First-principles data

## LiBiCl<sub>4</sub> (space group C2/m), two-dimensional (2D) nanosheet, number of layers: 2
PBE0@PBE results
EA: 4.0 eV

## YNbO4 (space group P2/c), (010) surface, 10.8 Å film
GGA-PBE results
EA: 3.8 eV

## Sb2Se2Te, sheet, under +1.5% of biaxial strain in its plane
GGA-PBE results
remark: doubtful
EA: 4.6 eV

## ordered Si<sub>0.5</sub>Ge<sub>0.5</sub> (space group C2/c), (001) slab, 9.6 Å film with H-terminated surfaces
r²SCAN results
EA: 3.8 eV

## trisilicon tetranitride, (0001)-cut slab, ~7 Å thick, outermost N replaced by P
PBE+D3(BJ) results
EA: 4.3 eV

## β-trigermanium tetranitride, (0001) slab, 6.2-Å-thick slab
PBE0@PBE results
EA: 4.3 eV

## In2ICl, sheet
HSE results
EA: 2.5 eV

## ordered Cd<sub>0.2</sub>Zn<sub>0.8</sub>S (space group I-4m2), (100) slab, 3.9-Å-thick slab
GGA-PBE results
EA: 3.5 eV

## AgCu<sub>3</sub>O<sub>2</sub>, (0001)-cut slab, with a thickness of about 12 Å, orientation given in the ordered crystal's own axes
LDA results
EA: 5.0 eV

## Sn4SeS3 (space group Pm), sheet, 2 layers
rev-vdW-DF2 results
remark: doubtful
EA: 3.7 eV

## Sc2Te3, sheet
GGA-PBE results
EA: 4.8 eV

## CaCdBr4 (space group P2/m), sheet, 1 layer
r2SCAN+D3(BJ)-ATM results
EA: 3.7 eV

## zinc-blende Sn<sub>0.5</sub>Ge<sub>0.5</sub>, (110) slab, 6.6 Å film with H-terminated surfaces
GGA-PBEsol results
EA: 3.8 eV

## α-dibismuth triselenide, two-dimensional (2D) nanosheet, 1L
r2SCAN+D3(BJ) results
EA: 4.9 eV

## ordered Mg<sub>0.25</sub>Zn<sub>0.75</sub>O (space group P3m1), (11-20) slab, 8.2-Å-thick slab
HSE06@PBE results
EA: 4.0 eV

## cuprite red copper oxide, (111) slab, 7.3-Å-thick slab
GGA-PBEsol results
EA: 4.3 eV
experiment: Cu2O (cuprite, Pn-3m): electron affinity = 3.1 eV (300 K, approximate)

## corundum-type In2O3 (space group R-3c), (0001) surface, 7.4 Å film
r2SCAN+rVV10 results
EA: 4.7 eV
experiment: In2O3 (Ia-3): electron affinity = 4.5 eV

## Fe<sub>2</sub>SbAsS<sub>2</sub> (space group Pc), (010) slab, 11.6-Å-thick slab
GGA-PBE results
remark: doubtful
EA: 4.5 eV

## caesium hexafluorobismuthate (space group R-3), (11-20) slab, 8.2-Å-thick slab
HSE06@PBE results
EA: 6.3 eV

## RbLaS2 (space group R-3m), (11-20) surface, 8.5 Å film
GGA-PBEsol results
EA: 1.8 eV

## ScGaN2 (space group R-3m), (11-20) surface, 7.8 Å film
LDA results
EA: 3.5 eV

## ordered Mg<sub>0.5</sub>Hg<sub>0.5</sub>Te (space group R3m), (11-20) slab, 6.9-Å-thick slab
HSE06@PBE results
EA: 3.7 eV

## ordered InSe<sub>0.5</sub>S<sub>0.5</sub> (space group P-3m1), two-dimensional (2D) nanosheet, number of layers: 4
HSE06@PBE results
EA: 4.5 eV

## ordered Hf<sub>0.5</sub>Zr<sub>0.5</sub>O<sub>2</sub> (space group Cmmm), (100) slab, 6.8-Å-thick slab
GGA-PBEsol results
EA: 3.4 eV